[r2SCAN+rVV10] Ga2Si4O11 in P1: bulk modulus = 50 GPa
[r2SCAN+rVV10] Te2SO7 in Pmn21: bulk modulus = 38 GPa
[r2SCAN+rVV10] La2GaTe in Cmcm: bulk modulus = 57 GPa
[r2SCAN] HoPtGe in Pnma: bulk modulus = 136 GPa
[r2SCAN] Y4Zn3In in R-3m: bulk modulus = 64 GPa
[r2SCAN+rVV10] C5N6 in P3221: bulk modulus = 11 GPa
[r2SCAN] Hf2CN in R-3m: bulk modulus = 264 GPa
[r2SCAN] orthorhombic HoCrO3: bulk modulus = 214 GPa